{"formula": "SrMg6Ag2", "sg": "P4/mmm", "case": "K substituting for Sr, 1 in 4", "xc": "r2SCAN", "remark": "doubtful: the k-mesh, or the interpolation on it, may be too coarse", "unit cell dimension a [Å]": 4.465, "lattice parameter c [Å]": 10.78}
{"formula": "MgSiO3 post-perovskite", "sg": "Cmcm, #63", "case": "point defect Hf_Mg, 1 in every 12 substituted", "xc": "HSE06", "calculated widest band gap in the vicinity of the Fermi level [eV]": 5.578, "calculated electronic gap between occupied and empty levels [eV]": 1.341, "observed": "undoped MgSiO3 (enstatite, Pbca): band gap = 8.8 eV (300 K, normal-incidence specular reflectance)"}
{"formula": "PbGe3Se4", "sg": "Pm", "xc": "rVV10", "compression modulus [GPa]": 29}
{"formula": "TaNbWMo3", "sg": "P21/m", "case": "(001) surface, 8.5 Å film", "xc": "PBEsol", "calculated band-gap energy [eV]": 0.00}
{"formula": "cubic Ti6Ir7Al16", "sg": "Fm-3m, #225", "case": "point defect Rh_Ir (site 2 of 2), 1 in every 7 substituted", "xc": "HISS", "DOS near EF (about ±0.4 eV) [states/eV per atom]": 0.379}
{"formula": "orthorhombic Ca2Zn3GaGe4", "sg": "C222, #21", "xc": "LDA", "DOS near EF (about ±0.4 eV) [states/eV per atom]": 0.248}
{"formula": "tetragonal LaZrAs", "sg": "P4/nmm, #129", "xc": "PBEsol", "min. optical phonon freq. at Γ (imag. as negative) [cm⁻¹]": 83.72}
{"formula": "SrPd2Si2", "case": "(100) slab, thickness t ≈ 8 Å", "xc": "r2SCAN", "E_vac − EF [eV]": 3.80}
{"formula": "trigonal Ba3Hf2ZrO9", "sg": "P-3m1, #164", "case": "point defect N_O (next to 1 Hf and 1 Zr), 1 in every 18 substituted", "xc": "vdW-DF2", "net spin magnetic moment per cell [μ_B]": 1, "maximum atom-resolved spin moment [μ_B]": 0.798}
{"formula": "Ca3Pd8Au", "sg": "Cm", "xc": "r2SCAN", "unit cell dimension a [Å]": 9.275, "b-axis lattice constant [Å]": 5.355, "lattice parameter c [Å]": 9.298}
{"formula": "In4GaAsSb4", "sg": "I-4m2", "case": "(100) surface, 9.0 Å film", "xc": "r2SCAN", "IP [eV]": 4.75}
{"formula": "MgCdZnTe3", "case": "(010) film, about 9 Å thick (on the ordered crystal's own axes), with S for the outermost Te", "xc": "vdW-DF-C09", "CBM depth below vacuum [eV]": 3.93}
{"formula": "tetragonal Y4Rh3Au", "sg": "P4/mmm, #123", "case": "point defect Hf_Y (13-fold site), 1 in every 16 substituted", "xc": "r2SCAN", "DOS near EF (about ±0.4 eV) [states/eV per atom]": 0.526}
{"formula": "trigonal ordered K1.5Na1.5Bi", "sg": "P3m1, #156", "case": "(11-20) slab, slab thickness = 5.6 Å", "xc": "PBEsol", "calculated band-gap energy [eV]": 0.31}
{"formula": "Nb3Ru4Cu", "sg": "I4/mmm", "xc": "r2SCAN", "unit cell dimension a [Å]": 4.423, "lattice parameter c [Å]": 12.29, "D_calc [g/cm^3]": 10.31, "avg. NN distance rNN [Å]": 2.638, "minimum interatomic distance [Å]": 2.616}
{"formula": "orthorhombic SrCuO2", "sg": "Cmcm, #63", "case": "point defect Rb_Sr, 1 in every 8 substituted", "xc": "r2SCAN", "unit cell dimension a [Å]": 3.662, "b-axis lattice constant [Å]": 16.24, "lattice parameter c [Å]": 3.899, "average distance from the dopant site to its 7 nearest neighbors [Å]": 2.787, "ΔV_atom/V_atom [%]": 1.704}